| Crystal | Space group | System | Functional | Remark | Result |
|---|---|---|---|---|---|
| CuAgGa2S2Se2 | #1 | on the lattice of CuAgIn2S2Se2 | MACE-MPA-0 (machine-learned potential) | - | lowest zone-centre optic mode frequency (negative when imaginary) 46.49 cm^-1 |
| GaBiO4 | #65 | - | DFT-PBEsol | doubtful | lowest zone-centre optic mode frequency (negative when imaginary) 88.61 cm^-1 |
| Co4HfNbSi4 | Cmmm | +2.4% uniaxial strain along [100], other dimensions held | MACE-MPA-0 (machine-learned potential) | - | lowest zone-centre optic mode frequency (negative when imaginary) 61.23 cm^-1 |
| GeCu2O4 | #70 | +1% biaxial strain in the (110) plane | DFT-PBEsol | doubtful: it relaxed to a cell whose proportions differ from the given one's by over 8% | lowest zone-centre optic mode frequency (negative when imaginary) 95.52 cm^-1 |
| Cu8Ag | #139 | - | DFT-PBEsol | - | lowest zone-centre optic mode frequency (negative when imaginary) 122.5 cm^-1 |
| Y2Mn4SnSi3 | Amm2 | - | DFT-PBEsol | - | lowest zone-centre optic mode frequency (negative when imaginary) 91.27 cm^-1 |
| Mo2Pb3Sb | #42 | on the lattice of Mo2Sn3Sb | DFT-PBEsol | - | lowest zone-centre optic mode frequency (negative when imaginary) 70.83 cm^-1 |
| Ba2Pt2Zn | #166 | - | SevenNet-0 (machine-learned potential) | - | lowest zone-centre optic mode frequency (negative when imaginary) 43.09 cm^-1 |
| K2AuCuTe2 | P-6m2 | - | DFT-PBEsol | - | lowest zone-centre optic mode frequency (negative when imaginary) 33.67 cm^-1 |
| Ba4CdTe5 | #139 | on the lattice of Ba4SrTe5 | PET-OMat-S (machine-learned potential) | - | lowest zone-centre optic mode frequency (negative when imaginary) -84.23 cm^-1 |
| Sr4Zn3HgAs4 | #1 | - | MACE-MPA-0 (machine-learned potential) | - | lowest zone-centre optic mode frequency (negative when imaginary) 38.46 cm^-1 |
| Zr3Pt2RhZn3 | #189 | - | DFT-PBEsol | - | lowest zone-centre optic mode frequency (negative when imaginary) 94.05 cm^-1 |
| silicon diselenide (SiSe2) | #72 | at 6 GPa | HSE06+D3 | - | lowest zone-centre optic mode frequency (negative when imaginary) 88.29 cm^-1 |
| ScAl2B2N5 | #44 | - | DFT-HSE06 | - | lowest zone-centre optic mode frequency (negative when imaginary) 117.6 cm^-1 |
| α-tungsten hexachloride | - | at 8 GPa | rVV10 | - | lowest zone-centre optic mode frequency (negative when imaginary) 117.5 cm^-1 |
| Zn3CdSSeTe2 | Cm | - | DFT-PBEsol | - | lowest zone-centre optic mode frequency (negative when imaginary) 52.55 cm^-1 |
| AgCuTl2S4 | #121 | +3.6% biaxial strain in the (001) plane, other dimensions held | DFT-PBEsol | - | lowest zone-centre optic mode frequency (negative when imaginary) 48.27 cm^-1 |
| Sc3Bi2S | #71 | - | DFT-PBEsol | - | lowest zone-centre optic mode frequency (negative when imaginary) 44.65 cm^-1 |
| Zr4PdAg | I422 | - | DFT-PBEsol | - | lowest zone-centre optic mode frequency (negative when imaginary) 97.72 cm^-1 |
| TaNb5S6 | #162 | +3% biaxial strain in the (0001) plane, other dimensions held | DFT-r2SCAN | - | lowest zone-centre optic mode frequency (negative when imaginary) 54.07 cm^-1 |
| Cd2Si2P3Bi | #5 | - | MACE-MPA-0 (machine-learned potential) | - | lowest zone-centre optic mode frequency (negative when imaginary) 41.44 cm^-1 |
| CuAgCoBr4 | #82 | +3% uniaxial strain along [110] | DFT-HSE06 | - | lowest zone-centre optic mode frequency (negative when imaginary) 36.05 cm^-1 |
| BaSrSeTe | #160 | - | DFT-PBEsol | - | lowest zone-centre optic mode frequency (negative when imaginary) 80.34 cm^-1 |
| TiZrV2Si2 | #107 | - | DFT-HSE06 | - | lowest zone-centre optic mode frequency (negative when imaginary) 166.9 cm^-1 |
| Pt4Pd3In | #139 | - | DFT-HSE06 | - | lowest zone-centre optic mode frequency (negative when imaginary) 73.59 cm^-1 |
| Zn2Hg2SeTe3 | #156 | -2.4% biaxial strain in the (10-10) plane | DFT (LDA) | - | lowest zone-centre optic mode frequency (negative when imaginary) 16.90 cm^-1 |
| Mn2FeIn | #216 | on the lattice of Mn2FeAl | DFT-PBEsol | doubtful | lowest zone-centre optic mode frequency (negative when imaginary) 224.4 cm^-1 |
| Mg2CdZnSe4 | R3m | - | DFT-r2SCAN | - | lowest zone-centre optic mode frequency (negative when imaginary) 31.13 cm^-1 |
| CsNa2LaBr6 | #146 | - | DFT-PBEsol | - | lowest zone-centre optic mode frequency (negative when imaginary) 32.48 cm^-1; average high-frequency dielectric constant 3.054; n∞ (orientational average) 1.748; optical birefringence (extraordinary minus ordinary) -0.007 |
| RbCd2BO3Br2 | #155 | - | DFT-PBEsol | - | lowest zone-centre optic mode frequency (negative when imaginary) 23.78 cm^-1; average high-frequency dielectric constant 2.727; n∞ (orientational average) 1.651 |
| CsRbSn2O3 | #166 | -2.4% biaxial strain in the (10-10) plane | DFT-r2SCAN | - | lowest zone-centre optic mode frequency (negative when imaginary) 54.77 cm^-1 |
| MgAlGaSnAs4 | #82 | at 4 GPa | DFT-r2SCAN | - | lowest zone-centre optic mode frequency (negative when imaginary) 68.81 cm^-1 |